Simulation summary

When the antiperovskite La3InO (110) surface is calculated with r²SCAN+rVV10, the work function Φ is 2.80 eV.
We ran r²SCAN+rVV10 on a (10-12)-oriented surface of BaCuAu intermetallic (P6_3/mmc, #194) and found that its work function Φ is 2.78 eV.
We ran r²SCAN+rVV10 on a (110)-oriented surface of ZrPt intermetallic (Pmma, #51) and found that its work function Φ is 4.00 eV.
We ran DFT-r2SCAN on a (211)-oriented surface of Hf2Ir intermetallic (I4/mcm, #140) and found that its work function Φ is 4.14 eV.
When a (110)-oriented surface of strontium tin phosphide (SrSnP) (P4/nmm, #129) is calculated with r²SCAN+rVV10, the work function Φ is 3.65 eV.
We ran r²SCAN+rVV10 on the Yb3SiO (120) surface (Pnma, #62) and found that its work function Φ is 2.93 eV.
We ran DFT-r2SCAN on the alpha-molybdenum digermanide (101) surface and found that its work function Φ is 4.55 eV.
When a (103)-oriented surface of calcium gold silicide (CaAu2Si2) (I4/mmm, #139) is calculated with DFT-r2SCAN, the work function Φ is 4.22 eV.
When the (021) surface of HfZr2 (Cmcm) is calculated with DFT-r2SCAN, the work function Φ is 3.80 eV.
When a (001)-oriented surface of ZrS (zirconium monosulfide) (P4/nmm, #129) is calculated with DFT-PBE, the work function Φ is 3.37 eV.
We ran DFT-r2SCAN on a (211)-oriented surface of Pt2ZrIn intermetallic (Fm-3m, #225) and found that its work function Φ is 4.06 eV.
Experiment gives TaAl3 (phase not stated) a work function of 3 eV (1500 K, approximate). We ran r²SCAN+rVV10 on the D022 tantalum trialuminide (101) surface and found that its work function Φ is 4.43 eV.